{"compound": "180° polarization domain wall on (10-10) in wurtzite-structure ZnSe", "system": "the zigzag inversion boundary IDB*, at -3% biaxial strain across the polar axis", "method": "GGA-PBEsol", "remark": "not checked against measurements", "EDW [mJ/m²]": 168.1, "DW migration barrier (whole wall, one step) [mJ/m²]": 293.9, "polarization jump across the domain wall [μC/cm²]": 125.8}
{"compound": "PtAl", "space_group": "P2_13", "system": "V_PtV_Al", "method": "GGA-PBEsol", "remark": "not checked against measurements", "Eb (Al vacancy and Pt vacancy, > 0 is attractive) [eV]": 0.30}
{"compound": "one F atom replacing one O atom in amorphous In-Ga-Zn oxide (In:Ga:Zn atomic ratio 1:1:4)", "system": "at an O site originally bonded to Zn at 1.94 Å, Zn at 1.99 Å, Zn at 2.01 Å, Zn at 2.02 Å", "method": "HISS", "remark": "a learned potential made the glass; not checked against measurements; one site in one model; may include the glass's own relaxation", "charge-state transition level (+1/-1) under the CBM [eV]": -0.58}
{"compound": "wurtzite GaN with Li on 4.17% of the cation sites and Ti on 8.33% of the cation sites", "system": "stress-free, one quasi-random Ga42Ti4Li2N48 cell", "method": "r2SCAN+rVV10", "ρ [g/cm^3]": 5.784, "ω_eff,⊥ of the polar phonons (⊥ c) [cm-1]": 546, "effective frequency of polar phonons polarized along c [cm-1]": 518}
{"compound": "hydroxylated monoclinic ZrO2(-111), with 4.5 bridging OH per nm²", "system": "reaction C4H9S* + H* → BuSH at a full inhibitor layer of butanethiol (bound by BuSH + OH* → C4H9S* + H2O; 3.0 per nm²), 1.33 nm² cell", "method": "optB88-vdW//r2SCAN+rVV10", "remark": "r2SCAN+rVV10 missed its lab check on layers' densities and losses", "activation barrier [eV]": 0.86, "reaction energy to the adsorbed products [eV]": 0.81, "reaction energy to the separated products [eV]": 1.96, "product desorption energy [eV]": 1.15}
{"compound": "VN", "space_group": "P-6m2", "system": "W diffusing by the vacancy mechanism, on V's site, paired with a vacancy of V", "method": "RPBE on r2SCAN geometries", "remark": "not checked against measurements", "Eb(solute–vacancy), with Eb > 0 for attraction [eV]": 0.46}
{"compound": "monoclinic HfO2", "system": "H interstitial complexed with C on the O site, charge +3, on the O site with 3 Hf at 2.04 to 2.14 Å, atom: C with 1 H at 1.08 Å, 2 O at 1.44 to 1.46 Å and 3 Hf at 2.35 to 2.71 Å, part of the defect", "method": "PBEsol ΔSCF on r2SCAN geometries", "remark": "such values missed their lab check", "C 1s core-level shift with respect to the carbon interstitial in the +4 charge state [eV]": -4.25}
{"compound": "w-AlN:Sc with Sc at 16.7% of cation sites", "system": "(0001) film at 0% biaxial strain, one quasi-random Al40Sc8N48 cell, single domain", "method": "r²SCAN", "remark": "not checked against measurements", "piezoelectric tensor component e33 [C/m2]": 1.93, "piezoelectric tensor component e31 [C/m2]": -0.66, "piezoelectric tensor component e15 [C/m2]": -0.27, "piezoelectric modulus e31,f of a laterally clamped film [C/m2]": -1.49}
{"compound": "Cu(111) with 1.1×10¹⁴ cm⁻² F adsorbed on the terrace", "system": "etch step *Cu + *F → CuF(g) (the Cu is an adatom, and takes F from the terrace), 0.88 nm² cell", "method": "RPBE//r2SCAN+rVV10", "remark": "not checked against measurements", "reaction energy to the separated products [eV]": 1.56, "reaction energy excluding product desorption [eV]": -0.15, "desorption energy (E_des) of the gas-phase product [eV]": 1.71}
{"compound": "SiO2 on Si(001) under 1.5% biaxial tension", "system": "Si dangling bond (backed by three Si, a centre of the Pb family) near the interface, 0.9 Å into the Si from interface 1", "method": "HSE", "remark": "one site in one model", "net spin polarization N↑ − N↓ in charge state 0 [μ_B]": 1, "closest-neighbor bond length of the Si atom, to another Si, charge state 0 [Å]": 2.302, "intrinsic atomic orbital charge, Si atom, q = 0 [e]": -0.08, "Hirshfeld spin population of the most spin-polarized atom, Si, charge state 0 [μ_B]": 0.58}
{"compound": "gas-phase dissociation HfH(NMe2)⁺ → Hf(NMe2) + H⁺", "method": "ωB97M-V//ωB97X-D3(BJ)", "remark": "not checked against measurements", "energy change on dissociation at 0 K [eV]": 10.01}
{"compound": "CoSi2", "space_group": "Fm-3m", "system": "γ-line for a rigid shift of 1/2[1-10] on the (111) plane, between atomic planes 1.57 Å apart, under 2% tensile biaxial strain in the plane", "method": "RPBE on r2SCAN geometries", "remark": "not checked against measurements", "γ_usf with in-plane atomic positions held fixed and relaxation along the plane normal [mJ/m²]": 1394}